{"compound": "MgZn3O4", "space_group": "Pmn21", "system": "Li on Zn's site, site 4b at 0.25 0.33 0.5", "method": "r2SCAN with HSE06 band edges", "remark": "further charges may be stable", "unpaired electrons (charge 0)": 1, "unpaired electrons (charge -1)": 0.00}
{"compound": "TmWO4Cl", "space_group": "P-1, triclinic", "system": "(010) face, terminated by Cl over O", "method": "DFT-r2SCAN", "remark": "4f levels left out", "filled surface states above valence top [eV]": 0.14, "tensile surface stress averaged over directions [N/m]": 0.4}
{"compound": "C14H16CdN2O6S", "space_group": "C2/c", "system": "(010) surface, ending in 2 H (out of H2S) over 2 C (out of C6H4O4), 2 H, half a plane of C, 2 H, C4H4O4 (out of C6H4O4), S (out of H2S) and C2N2, from the bulk band edges", "method": "r2SCAN+rVV10", "electron affinity [eV]": 2.22}
{"compound": "clinopyroxene SrCoGe2O6", "system": "(11-1) face, terminated by SrO over O", "method": "r2SCAN+U", "filled surface states above valence top [eV]": 0.25, "tensile surface stress averaged over directions [N/m]": 0.0}
{"compound": "monoclinic HfO2", "space_group": "P21/c, monoclinic", "system": "Nb dopant on a Hf site neighboring a Si dopant on a Hf site", "method": "DFT-HSE06", "remark": "some electrons of Si_Hf(-2) may be the host's own", "binding energy (positive if they attract) (Fermi level at the conduction band's bottom) [eV]": -0.23}
{"compound": "Ca2MnAl2Si3O12(OH)", "space_group": "P21/m", "system": "(001) surface, ending in H (out of O2H) over O, O (out of CaO) and 2 Al, from the bulk band edges", "method": "r2SCAN+U", "electron affinity [eV]": 4.26}
{"compound": "Cs2GeCl6", "space_group": "Fm-3m, cubic", "system": "H interstitial", "method": "r2SCAN+rVV10 with HSE06 band edges", "zero phonon line (hole capture at charge 0) [eV]": 2.65, "relaxation energy (hole capture at charge 0) [eV]": 1.08, "mean phonon energy (hole capture at charge 0) [meV]": 40, "lower bound on the Huang Rhys factor (hole capture at charge 0)": 26.8, "classical barrier to nonradiative capture (hole capture at charge 0) [eV]": 0.58, "emission peak if radiative (hole capture at charge 0) [eV]": 1.58}
{"compound": "Ca2Mg2GeSi", "space_group": "P4mm, tetragonal", "system": "N dopant on a Si site, in the growth regime where the defect forms most readily", "method": "r2SCAN with HSE06 band edges", "formation energy with Fermi level at valence band top (charge +1) [eV]": 1.54, "formation energy with Fermi level at valence band top (charge 0) [eV]": 1.90}
{"compound": "barium germanide Ba2Ge", "space_group": "Pnma, orthorhombic", "system": "(100) face, terminated by Ba over Ba", "method": "DFT-r2SCAN", "tensile surface stress averaged over directions [N/m]": 0.9}
{"compound": "In4Se3S2", "space_group": "C2/m, monoclinic", "system": "(100) face, terminated by In over Se", "method": "r2SCAN+rVV10", "surface energy [J/m2]": 0.29}
{"compound": "barium strontium oxide Ba5SrO6", "space_group": "C2/m, monoclinic", "system": "K dopant on a Ba site, at (x, y, z) = (0, 0.34, 0), Wyckoff 4g", "method": "r2SCAN with HSE06 band edges", "remark": "further charges may be stable", "transition level above valence band (0/-1) [eV]": 0.49, "transition level below conduction band (0/-1) [eV]": 2.99}
{"compound": "barium yttrium oxide Ba3Y2O6", "space_group": "I4/mmm, tetragonal", "system": "F dopant on an O site, at (x, y, z) = (0, 0.5, 0.08), Wyckoff 8g", "method": "r2SCAN with HSE06 band edges", "remark": "further charges may be stable", "unpaired electrons (charge +1)": 0.00, "unpaired electrons (charge 0)": 1}
{"compound": "VCr2Ga intermetallic", "space_group": "Ama2, orthorhombic", "system": "(100) face, terminated by Cr over VCrGa and, on the other side, terminated by VCrGa over Cr", "method": "DFT-r2SCAN", "mean surface energy [J/m²]": 2.04, "mean tensile surface stress averaged over directions [N/m]": 0.8}
{"compound": "praseodymium chromium boride PrCrB4", "space_group": "Pbam, orthorhombic", "system": "(010) face, terminated by 2 B over Pr", "method": "DFT-r2SCAN", "outer atoms move out from slab middle (B) [Å]": -0.18}
{"compound": "KGeON", "space_group": "Pca21, orthorhombic", "system": "(010) face, terminated by K over O", "method": "DFT-r2SCAN", "surface energy [J/m2]": 0.26}
{"compound": "BaAl2(P2O7)2", "space_group": "P-1", "system": "Mg on Al's site", "method": "DFT-HSE06", "remark": "further charges may be stable", "transition level above valence band (0/-1) [eV]": 0.74, "transition level below conduction band (0/-1) [eV]": 6.74}
{"compound": "Sc2GeSe4", "space_group": "Fd-3m, cubic", "system": "Mg dopant on a Sc site, in the growth regime where the defect forms most readily", "method": "r2SCAN+rVV10 with HSE06 band edges", "formation energy with Fermi level in mid gap [eV]": -0.30}
{"compound": "SrZr4(AsO4)6", "space_group": "R-3, rhombohedral", "system": "O monovacancy, Wyckoff site 18f, x = 0.01, y = 0.18, z = 0.09", "method": "DFT-HSE06", "transition level above valence band (+2/0) [eV]": 2.67, "transition level below conduction band (+2/0) [eV]": 3.74}
{"compound": "CsPbAsO4", "space_group": "P21/m, monoclinic", "system": "small hole polaron", "method": "DFT-r2SCAN", "trapping energy [eV]": 0.84, "level above valence band [eV]": 2.18, "distortion energy [eV]": 1.34, "hopping barrier [eV]": 0.29}
{"compound": "δ-SrSiO3", "system": "(100) face, terminated by O over O and Sr", "method": "DFT-r2SCAN", "calculated gap at face [eV]": 3.81}
{"compound": "Ba2MgBiSb", "space_group": "Cmc21", "system": "Li on Mg's site", "method": "r2SCAN+rVV10 with HSE06 band edges", "transition level above valence band (0/-1) [eV]": 0.02, "transition level below conduction band (0/-1) [eV]": 1.17}
{"compound": "La3YAl8 intermetallic", "space_group": "P3m1, trigonal", "system": "(10-10) face, terminated by La2Al over 2 Al", "method": "DFT-r2SCAN", "work function [eV]": 2.78}
{"compound": "indium gallium zinc oxide InGaZnO4", "space_group": "P2/m, monoclinic", "system": "Sn dopant on a Ga site neighboring an In monovacancy, modeled as an ordered alloy", "method": "DFT-HSE06", "remark": "Sn_Ga–v_In(+2) can rearrange into a lower defect; the host may rearrange around Sn_Ga–v_In(+2); a lower state of Sn_Ga–v_In(+2) may be missing; Sn_Ga–v_In can rearrange into a lower defect; shallow levels aren't counted", "highest stable charge [e]": 2}
{"compound": "Zn8Se7S", "space_group": "F-43m, cubic", "system": "S monovacancy", "method": "r2SCAN with HSE06 band edges", "transition level above valence band (+2/0) [eV]": 1.43, "transition level below conduction band (+2/0) [eV]": 1.04}
{"compound": "CuBSeS", "space_group": "Cc, monoclinic", "system": "S on the B site", "method": "DFT-HSE06", "transition level above valence band (-2/-3) [eV]": 2.06, "transition level below conduction band (-2/-3) [eV]": 0.32}
{"compound": "copper beryllium gallium sulfide CuBe2GaS4", "space_group": "I-42m, tetragonal", "system": "(102) face, terminated by 2 S over CuBe2GaS2, from the bulk band edges", "method": "DFT-r2SCAN", "ionization potential [eV]": 5.66}
{"compound": "silver cadmium indium sulfide AgCd2InS4", "space_group": "I-42m, tetragonal", "system": "small hole polaron", "method": "r2SCAN+rVV10", "remark": "no self-trapped carrier was found", "trapping energy [eV]": 0.00}
{"compound": "gallium aluminum oxide GaAl7O12", "space_group": "R-3, rhombohedral", "system": "(01-12) face, terminated by half a plane of O over 4 O and GaAl3, from the bulk band edges", "method": "DFT-HSE06", "electron affinity [eV]": 2.29}
{"compound": "barium hafnium oxide Ba3Hf2O7", "space_group": "I4/mmm, tetragonal", "system": "(100) face, terminated by Ba3Hf2O7 over Ba3Hf2O7", "method": "DFT-r2SCAN", "surface energy [J/m2]": 1.11}
{"compound": "Sm(IO3)3·2H2O", "space_group": "P-1", "system": "(100) surface, ending in half a plane of O over half a plane of O and O", "method": "r2SCAN+rVV10", "remark": "4f levels left out", "filled surface states above valence top [eV]": 0.38, "tensile surface stress averaged over directions [N/m]": 0.3}
{"compound": "MgMoO4·H2O", "space_group": "P-1", "system": "F on O's site, site 2i at 0.14 0.63 0.83", "method": "r2SCAN with HSE06 band edges", "zero phonon line (hole capture at charge 0) [eV]": 4.00, "relaxation energy (hole capture at charge 0) [eV]": 1.39, "mean phonon energy (hole capture at charge 0) [meV]": 81, "lower bound on the Huang Rhys factor (hole capture at charge 0)": 17.1, "classical barrier to nonradiative capture (hole capture at charge 0) [eV]": 1.21, "emission peak if radiative (hole capture at charge 0) [eV]": 2.60}
{"compound": "calcium gallium nitride Ca3Ga2N4", "space_group": "C2/c, monoclinic", "system": "N on the Ga site, in the growth regime where the defect forms most readily", "method": "r2SCAN with HSE06 band edges", "formation energy with Fermi level in mid gap [eV]": 5.00}